DFT results

## Cl-terminated Si(111) (initially one Cl per surface Si) with 7.8 Cl atoms per nm² replaced by F, recoil ejection of SiF from the surface, 7.584 eV of recoil energy imparted along the outward normal to the entire SiF moiety, attached via 3 Si–Si bonds with its Si lying 1.61 Å beneath the topmost atom, 1.15 nm² simulation cell, 0 K, single run
r²SCAN molecular dynamics results
sphere-integrated magnetic moment on the SiF fragment after 9.47 fs: 0.00 μB
sphere-integrated magnetic moment on the SiF fragment after 20.12 fs: 0.00 μB
sphere-integrated magnetic moment on the SiF fragment after 33.9 fs: 0.20 μB
sphere-integrated magnetic moment on the SiF fragment after 50.61 fs: 0.08 μB
sphere-integrated magnetic moment on the SiF fragment after 69.39 fs: 0.10 μB
sphere-integrated magnetic moment on the SiF fragment after 92.28 fs: 0.17 μB